DFT (r2SCAN) gives AlV4C2As (P-6m2) a density of states at the Fermi level of 0.49 per eV per atom. DFT (r2SCAN) gives TiAl3-type TlPd3 a density of states at the Fermi level of 0.33 per eV per atom. r2SCAN+rVV10 predicts that RbZr2Se6 (Immm) has a density of states at the Fermi level of 0.074 per eV per atom. r2SCAN+rVV10 predicts that CmAs (Fm-3m) has a density of states at the Fermi level of 0.082 per eV per atom.